DFT results

r²SCAN and r²SCAN+rVV10 run on γ-ZrP (Zr(H2PO4)(PO4)·2H2O) (remark: signs depend on the cell's orientation) finished: r63 = -0.24 pm/V, r41 = -0.04 pm/V
r2SCAN meta-GGA run on Li2CuP2O7 (C2/c) finished: F_vib(50 K) = 93 meV/atom, F_vib(100 K) = 92 meV/atom, F_vib(200 K) = 84 meV/atom, F_vib(298 K) = 71 meV/atom, F_vib(600 K) = 0.0 meV/atom, F_vib(1000 K) = -146 meV/atom